reaction H2* → 2 H* on Si-terminated PtSi(011) (axes b < a < c) precovered with 5.1 CH3 per nm², 1.58 nm² cell; rev-vdW-DF2; H···H distance in the TS, breaking bond 1.17 angstrom; ν_imag of the transition state (magnitude, slab frozen) 862 cm-1; net adsorbate charge at the transition state from Bader analysis -0.01 e; E_ZPE(TS) − E_ZPE(IS) -0.01 eV